{"compound": "fluorinated wurtzite ZnO(10-10), with 11.9 F per nm²", "system": "band of the Zn-F stretch of F bonded to two Zn (mixed with the antisymmetric Zn-F stretch of F bonded to two Zn; antisymmetric Zn-F stretch of F bonded to three Zn; one mode per cell), 1.3 nm² cell", "method": "DFT-PBEsol", "remark": "not checked against measurements; rough, from few k-points", "sum of the two in-plane components of the infrared intensity per cell [km/mol]": 0.0}
{"compound": "the gas-phase dissociation Rh(acac)(CO) → Rh(acac) + CO", "system": "acac: acetylacetonato", "method": "PBE0-D3(BJ)//ωB97X-D3(BJ)", "remark": "not checked against measurements; a ground state's spin is unsure", "energy required to break the bond at T = 0 K [eV]": 2.39}
{"compound": "splitting of adsorbed SiH2Br into adsorbed SiH2 and one bromine adatom on the silicon-terminated (10-11) plane of hexagonal MoSi2", "method": "harmonic transition-state theory on optB88-vdW//rev-vdW-DF2", "remark": "the same calculation in rev-vdW-DF2 missed its lab check on barriers", "log10 k_fwd (s⁻¹) at 200 °C": 12.1, "log10 k_fwd (s⁻¹) at 300 °C": 12.2, "log10 k_fwd (s⁻¹) at 400 °C": 12.2}
{"compound": "5-layer stack of WSe2 in AbA CaC BcB AbA BaB stacking", "system": "sites lettered from the bottom, anions in capitals", "method": "rev-vdW-DF2 with spin-orbit coupling", "remark": "not checked against measurements", "E_v(K) vs. top-surface vacuum level [eV]": -4.926, "VBM weight on layer 1 from the bottom [%]": 99, "VBM weight on layer 2 from the bottom [%]": 1, "VBM weight on layer 3 from the bottom [%]": 0.00, "VBM weight on layer 4 from the bottom [%]": 0.00, "VBM weight on layer 5 from the bottom [%]": 0.00}
{"compound": "the gas-phase reaction InEt → InH + C2H4", "method": "ωB97M-V//PBE0-D3(BJ)", "remark": "not checked against measurements", "ΔH‡ (298 K), one step [kJ/mol]": 104.5, "single-step barrier height in Gibbs free energy at 298 K and 1 bar [kJ/mol]": 108, "single-step barrier height in Gibbs free energy at 500 K and 1 bar [kJ/mol]": 110, "single-step barrier height in Gibbs free energy at 700 K and 1 bar [kJ/mol]": 112}
{"compound": "a-InGaZnO (In:Ga:Zn = 2:2:1)", "system": "O atom (bonded to 1 In, 1 Ga and 1 Zn; 3.84 Å from the defect) at interstitial H (charge +1; as a hydroxyl; nearest metals Ga at 2.4 Å, In at 2.5 Å, Zn at 2.8 Å, Ga at 2.9 Å and In at 3.4 Å)", "method": "LAK on r2SCAN geometries", "remark": "such values missed their lab check; a learned potential made the glass", "nuclear quadrupole coupling constant C_Q of ¹⁷O [MHz]": 4.31}
{"compound": "amorphous Si44N62H26 (a model of SiN:H at 20 at.% H concentration)", "system": "reaction Si-H + H2 → Si-H + H2 of one molecule with one Si-H bond, at one 1.45 Å bond picked as typical, with the attacked Si bonded to 1 H and 3 N, and the leaving H to 1 Si, with the molecule beside it, before it reacts", "method": "r2SCAN+rVV10", "remark": "the glass is a bond-switching model", "net charge on the attacked Si by Bader partitioning [e]": 2.98, "Bader effective charge of the departing H atom [e]": -0.67, "AIM charge on the attacking hydrogen atom from the reactant molecule [e]": 0.00, "Bader effective charge of the H atom that undergoes transfer [e]": -0.03}
{"compound": "gas-phase reaction GaMe2Cl + H2O → GaMeCl(OH) + CH4", "method": "r2SCAN-D4//PBE0-D3(BJ)", "remark": "not checked against measurements; the barrier from the reactants' complex may be much higher", "ΔH‡ (298 K), one step, relative to separated reactants [kJ/mol]": 39.7}